We ran GGA-PBEsol on Sn4Au2Ag (space group R-3m) and found that its atomic volume is 23.5 Å3/atom. When ordered Sr0.5Ca0.5CdO2 (space group I4/mmm) is calculated with GGA-PBEsol, the atomic volume is 15.0 Å3/atom. We ran r²SCAN on Co2FeNb3Ti6 (space group Cmmm) and found that its net magnetic moment μ is 0.13 μ_B/atom. When AgLi3Sr4Te4F4 (space group I-42m) (-1% uniaxial strain along [110]) is calculated with HSE, the computed direct band gap is 3.295 eV. We ran rMS-RPBEl on ReHfSnS6 (space group P3m1) and found that its computed energy band gap is 0.00 eV. We ran HSE on AlCs3F6 (space group I4/mmm) and found that its computed direct band gap is 7.755 eV and its directional harmonic mean hole mass ⟨1/m_h*⟩⁻¹ is 3.811 m₀. We ran PET-OMAD-S (machine-learned potential) on ordered Hf0.5Zr0.5V2 (space group Cm) and found that its Voigt–Reuss–Hill shear modulus is 5.98 GPa, its isotropic Young's modulus in the Voigt–Reuss–Hill (VRH) scheme is 17.68 GPa, its Poisson's ratio (Voigt–Reuss–Hill average) is 0.478, its longitudinal sound velocity v_l (polycrystalline) is 4.108 km/s, its polycrystalline shear wave velocity is 0.849 km/s and its elastic Debye temperature θ_D is 115.2 K. Experimentally, Hf0.5Zr0.5V2 (alloy, Laves phase, Fd-3m) has a Debye temperature of 197 K (calorimetric). We ran HSE on TaInO4 (space group Cmcm) (-2.4% biaxial strain in the (001) plane) and found that its m_e* is 0.55 m₀. When Al2Ni4La (space group I4/mmm) is calculated with r²SCAN, the formation energy per atom is -0.46 eV per atom. We ran rev-vdW-DF2 on C10H8Br2Cl2Bi2Pt (space group P-1) (remark: doubtful: it includes the strain energy of another functional's geometry) and found that its formation energy per atom is 0.13 eV per atom. We ran r²SCAN on Cu2GeTe3 (space group Imm2) (+0.5% uniaxial strain along [001]) and found that its maximum first-shell Ge–neighbour separation r_max is 2.713 Å. We ran GGA-PBEsol on CuMn4Sc5 (space group P4/mmm) and found that its mass per unit volume is 5.252 g/cm3, its mean distance to the closest neighbouring atom is 2.745 Å, its cell length a is 3.129 Å, its c-axis lattice parameter is 16.41 Å and its mean Mn-site bond distance (CN = 8) is 2.742 Å.